{"formula": "the aqueous cleavage of the Si-N bond of Si(NH2)2(OH)-NH2 (a cluster model of silicon nitride) by OH⁻ with N(CH3)4⁺", "case": "3 further explicit waters, etchant at 1 mol/L, its parts already together, associative path", "xc": "ωB97M-V/SMD//B3LYP-D4", "remark": "this method missed its lab check", "electronic energy of the pre-reaction complex with respect to the separated reactants [kJ mol⁻¹]": -66.6, "ΔEel(separated reactants → TS1, Si–O formation + H transfer) [kJ mol⁻¹]": -8.2, "first-intermediate (adduct) electronic energy relative to the free reactants [kJ mol⁻¹]": -53.4, "relative electronic energy of TS2 (H transfer, separated reactants as zero) [kJ mol⁻¹]": -33.5, "electronic energy of the adduct intermediate IM2 with respect to the separated reactants [kJ mol⁻¹]": -66.7, "TS3 electronic energy referenced to the free reactants (Si-N bond-breaking and H-transfer step) [kJ mol⁻¹]": -60.7}
{"formula": "hydrolytic cleavage of the silicon–oxygen bond of the SiO₂ model compound Si(OSiH₃)F₂-OSiH₃ by H₃O⁺ in aqueous acid", "case": "1 further explicit water, etchant at 1 mol/L, associative path", "xc": "ωB97M-V/SMD//B3LYP-D4", "remark": "this method missed its lab check; with so few waters the separated reactants lie too high, so the etchant seems too reactive", "electronic energy of the pre-reaction complex with respect to the separated reactants [kJ mol⁻¹]": -18.1, "electronic energy of the Si–O bond-forming first transition state with respect to the separated reactants [kJ mol⁻¹]": 17.3, "first-intermediate (adduct) electronic energy relative to the free reactants [kJ mol⁻¹]": 13.9, "relative electronic energy of TS2 (H transfer, separated reactants as zero) [kJ mol⁻¹]": 43.9, "electronic energy of the adduct intermediate IM2 with respect to the separated reactants [kJ mol⁻¹]": 24.2, "electronic energy of INT3 (adduct) relative to the separated reactants [kJ mol⁻¹]": 22.9}
{"formula": "aqueous Si-N acid hydrolysis of SiF₃-NHSi(NH₂)₃ (SiN cluster model) with H₃O⁺", "case": "3 further explicit waters, etchant at 1 mol/L, associative path", "xc": "ωB97M-V/SMD//B3LYP-D4", "remark": "this method missed its lab check", "electronic energy of the pre-reaction complex with respect to the separated reactants [kJ mol⁻¹]": -80.1, "electronic energy of the Si–O bond-forming first transition state with respect to the separated reactants [kJ mol⁻¹]": -75.1, "first-intermediate (adduct) electronic energy relative to the free reactants [kJ mol⁻¹]": -97.6, "relative electronic energy of TS2 (H transfer, separated reactants as zero) [kJ mol⁻¹]": -93.5, "electronic energy of the adduct intermediate IM2 with respect to the separated reactants [kJ mol⁻¹]": -125.7, "E_elec(TS3, H transfer) − ΣE_elec(isolated reactants) [kJ mol⁻¹]": -83.7}
{"formula": "aqueous cleavage of the Si-O bond of Si(OH)3-OAs(OH)2 (a cluster model of arsenic-doped oxide) by two HF", "case": "3 further explicit waters, etchant at 1 mol/L, its parts already together, associative path", "xc": "ωB97M-V/SMD//B3LYP-D4", "remark": "this method missed its lab check", "electronic energy of the pre-reaction complex with respect to the separated reactants [kJ mol⁻¹]": -50.9, "electronic energy of the Si–F bond-forming first transition state with respect to the separated reactants [kJ mol⁻¹]": -15.6, "first-intermediate (adduct) electronic energy relative to the free reactants [kJ mol⁻¹]": -45.9, "relative electronic energy of TS2 (2 H transfers, separated reactants as zero) [kJ mol⁻¹]": -30.6, "electronic energy of the adduct intermediate IM2 with respect to the separated reactants [kJ mol⁻¹]": -44.6, "TS3 electronic energy (Si-O bond breaks, vs. free reactants) [kJ mol⁻¹]": -39.4}
{"formula": "splitting of the Si-H bond of the SiGeSn model compound Si(SiH₃)(SnH₃)(OH)-H by the F⁻ anion in water", "case": "3 further explicit waters, etchant at 1 mol/L, associative path", "xc": "ωB97M-V/SMD//B3LYP-D4", "remark": "this method missed its lab check", "electronic energy of the pre-reaction complex with respect to the separated reactants [kJ mol⁻¹]": -48.9, "relative electronic energy of the adduct intermediate (separated reactants set to zero) [kJ mol⁻¹]": -41.9, "electronic energy of the second transition state relative to the separated reactants (Si-H breaks and 3 H transfers) [kJ/mol]": 29.5, "ΔEel(separated reactants → product complex) [kJ mol⁻¹]": -85.0}
{"formula": "oxidative reaction of H₂SO₅ with the Si–H bond of SiH(GeH₃)₂–H (a molecular model of SiGe) in aqueous medium", "case": "3 further explicit waters, etchant at 1 mol/L, its parts already together, one-step oxidation", "xc": "ωB97M-V/SMD//B3LYP-D4", "remark": "this method missed its lab check", "electronic energy of the pre-reaction complex with respect to the separated reactants [kJ mol⁻¹]": -20.3, "ΔEel(separated reactants → product complex) [kJ mol⁻¹]": -458.4}
{"formula": "aq. HO₂⁻ oxidation of Si(OH)₃-Si(SiH₃)₃ (Si-Si bond, Si cluster model)", "case": "3 further explicit waters, etchant at 1 mol/L, multistep oxidation", "xc": "ωB97M-V/SMD//B3LYP-D4", "remark": "this method missed its lab check", "electronic energy of the pre-reaction complex with respect to the separated reactants [kJ mol⁻¹]": -88.4, "ΔEel(separated reactants → TS1, Si–O formation + H transfer) [kJ mol⁻¹]": -55.7, "relative electronic energy of the adduct intermediate (separated reactants set to zero) [kJ mol⁻¹]": -80.0, "electronic energy of transition state 2 with respect to the isolated reactants, Si-O formation, Si-Si cleavage, O-O cleavage and H transfer [kJ mol⁻¹]": -61.1, "ΔEel(separated reactants → product complex) [kJ mol⁻¹]": -595.1}
{"formula": "Si–N bond cleavage by aqueous HF₂⁻ in the silicon nitride cluster model Si(OH)₃-NHSiH₃", "case": "2 further explicit waters, etchant at 1 mol/L, associative path", "xc": "ωB97M-V/SMD//B3LYP-D4", "remark": "this method missed its lab check", "electronic energy of the pre-reaction complex with respect to the separated reactants [kJ mol⁻¹]": -50.7, "electronic energy of the Si–F bond-forming first transition state with respect to the separated reactants [kJ mol⁻¹]": -21.0, "first-intermediate (adduct) electronic energy relative to the free reactants [kJ mol⁻¹]": -40.6, "relative electronic energy of TS2 (2 H transfers, separated reactants as zero) [kJ mol⁻¹]": -5.1, "electronic energy of the adduct intermediate IM2 with respect to the separated reactants [kJ mol⁻¹]": -74.1, "TS3 electronic energy (Si-N bond breaks, vs. free reactants) [kJ mol⁻¹]": -62.7}